Computed values

| formula | symmetry | case | functional | remark | result |
|---|---|---|---|---|---|
| Zn3Cd3S2SeTe3 | Cm | - | rSCAN | doubtful: it includes the strain energy of another functional's geometry | enthalpy of mixing ΔH_mix from the Cm end members Cd6S2SeTe3 and Zn6S2SeTe3 2.494 meV per atom |
| SiBiTe3 | - | sheet | sX-LDA | - | IP 5.84 eV |